First-principles data

We ran harmonic transition-state theory on rev-vdW-DF2 on the reaction Ru(cymene)(tmm)* → Ru(cyclo[C(CH(CH3)2)CHCHC(CH2)CHCH])(tmm)* + H* on Ru(0001) precovered with 1.9 tmm per nm² (1.59 nm² cell, cymene: p-cymene, tmm: trimethylenemethane) (remark: this method missed its lab check on clean surfaces' barriers; the barrier may be too high, as the path starts above the reactants' lowest state; any barrier to entering the layer is left out; may be too fast, as any rise to the separated fragments isn't counted) and found that its log10(reaction probability per collision from the gas) at 300 °C, site blocking by the layer ignored is -2.4.